NaBe2BC2 [Pnma, orthorhombic] was studied in r²SCAN, where its D_calc equals 2.02 g cm⁻³, its energy relative to competing phases equals 146 meV/atom and its cohesive energy (E_coh) equals 5.08 eV/atom. Within r²SCAN, FeNb5O14 [P1, triclinic] is found to have a D_calc of 4.53 g cm⁻³, an energy relative to competing phases of 6 meV/atom and a cohesive energy (E_coh) of 6.56 eV/atom. Within r2SCAN+rVV10, AlSnO2 [I4/mmm, tetragonal] is found to have a D_calc of 4.11 g cm⁻³, an energy relative to competing phases of 357 meV/atom, a cohesive energy (E_coh) of 5.34 eV/atom and an electronic density of states at the Fermi level N(EF) of 0.17 per eV per atom. Fe3Co2Si2 [P-4m2, tetragonal] was studied in r²SCAN, where its magnetic moment per atom equals 1.2 μB/atom. Bi2IrO5 [C2/c, monoclinic] was studied in r²SCAN, where its largest atom-resolved magnetic moment equals 0.30 μ_B, its μ0M equals 0.00 T and its energy advantage of parallel spin alignment over the best alternative arrangement equals -19 meV per magnetic atom. Within r²SCAN, Li2CaCrC2H2 [Cmcm] is found to have a V/N of 12 Å³ per atom. the CuCr2S3Br(01-12) surface [R-3m, rhombohedral] was studied in r2SCAN+rVV10 (remark: may be polar), where its surface energy per unit area equals 0.9 J/m2. Al2TeS4 [I4/m, tetragonal] was studied in r2SCAN+rVV10, where its D_calc equals 3.20 g cm⁻³ and its cohesive energy (E_coh) equals 4.06 eV/atom. TiSnSi [Fdd2] was studied in r²SCAN, where its magnetic moment per atom equals 0.0 μB/atom. Within r2SCAN+U, MnScMoO4 [Imma] is found to have a K0 of 158 GPa. Mn4SiO10 [P-421m] was studied in r²SCAN, where its V/N equals 9 Å³ per atom. Within r2SCAN+rVV10, InAlBi2 [Pna21] is found to have a formation energy of 0.0 eV/atom. Within r2SCANh, Cs2MnInCrAsF6 [P2_1, monoclinic] is found to have a calculated smallest direct gap of 2.17 eV, a D_calc of 5.12 g cm⁻³ and an energy relative to competing phases of 123 meV/atom. Within r²SCAN, Mo3GaC2 [P6_3/mmc, hexagonal] is found to have a formation energy of -0.1 eV/atom. Ag2PdAl [I4/mmm] was studied in r²SCAN, where its D_calc equals 9.14 g cm⁻³, its energy relative to competing phases equals 207 meV/atom, its cohesive energy (E_coh) equals 3.61 eV/atom and its electronic density of states at the Fermi level N(EF) equals 0.32 per eV per atom. Within r²SCAN, MgScN [P4/nmm, tetragonal] is found to have a formation energy of -0.6 eV/atom.